First-principles data

| crystal | space group | system | method | remark | γ_surf [J/m2] |
|---|---|---|---|---|---|
| CaLi2Br4 | C2/m | (110) facet, 8.1 Å thick film | LAK | doubtful: it includes the strain energy of another functional's geometry | 0.30 |
| PbFrSb | C2/m | (010) facet, 9.2 Å thick film | r²SCAN | - | 0.30 |
| CdZnSe2 | Pmn21 | (100) surface, 8.2 Å film | optPBE-vdW | - | 0.35 |
| Rh4YGe2 | P42/mnm | (001) facet, 7.7 Å thick film | r²SCAN | - | 2.01 |